Within DFT (r2SCAN), Fr4PtS (P4/mmm, tetragonal) is found to have a mh* (ab plane) of 5.2 m₀ and a c-axis hole mass mh,c of 13 m₀. C3H10Mn2N2Se2 (Cmc21, orthorhombic) was studied in hybrid DFT (HSE06), where its calculated direct gap Eg^dir equals 3.98 eV. BaBe2MnCl8 (R-3, rhombohedral) was studied in r²SCAN+U, where its barium 5p occupation number per atom equals 6.0, its barycentre of the filled part of the Ba 5p band referenced to the valence band edge Ev equals -11.69 eV, its manganese 3d occupation number per atom equals 5.2, its barycentre of the filled part of the Mn 3d band referenced to the valence band edge Ev equals -2.61 eV, its chlorine 3p occupation number per atom equals 5.5 and its barycentre of the filled part of the Cl 3p band referenced to the valence band edge Ev equals -2.00 eV. Within r²SCAN+rVV10, Ba2Cu2NpSe5 (C2/m) is found to have an absolute value of the nuclear quadrupole coupling constant of copper of 8.88 MHz and a highest Cu NQR frequency of 4.49 MHz. GdAu2 (I4/mmm, tetragonal) was studied in DFT (r2SCAN), where its magnetic moment equals 0.0 μ_B/atom. Within r²SCAN+rVV10, BaGa4Se7 (Pc) is found to have an elastic stiffness C11 of 75.0 GPa, an elastic stiffness C12 of 23.7 GPa, an elastic stiffness C13 of 19.2 GPa, an elastic stiffness C22 of 68.1 GPa, an elastic stiffness C23 of 18.3 GPa and an elastic stiffness C33 of 57.7 GPa. Within DFT (r2SCAN), CaCuP2 (Cmcm, orthorhombic) is found to have a bulk elastic modulus of 86 GPa. FeAl4O7 (Cmcm) was studied in hybrid DFT (HSE06), where its maximum magnitude of the atomic-sphere moment μ(Fe) equals 3.46 μ_B.